Computed values

## TlCdBr₂F (P2₁/m, No. 11)
r2SCAN + spin-orbit coupling results
spin-orbit-induced spin splitting in the valence band: 0.00 meV
linear-in-k valence-band spin-splitting parameter: 0.00 eV Å
spin splitting ΔCB: 0.00 meV
conduction-band spin-splitting coefficient α: 0.00 eV Å